Calculations on a surface Mo atom (bonded to O and 10 Mo, and to O of the adsorbate; 1.1 Å below the adsorbate-free surface's top heavy atom) beside intact adsorbed EtOH on Mo(110), with half a layer of O in threefold hollows (2×1) (coverage 0.89 per nm²) with PBEsol ΔSCF on r2SCAN+rVV10 geometries yield a core-level Mo 3d5/2 binding energy (from the Fermi level, calibrated to one measured line) of 228.14 eV and a core-level Mo 3d5/2 binding-energy shift (relative to the substrate's own line) of 0.25 eV.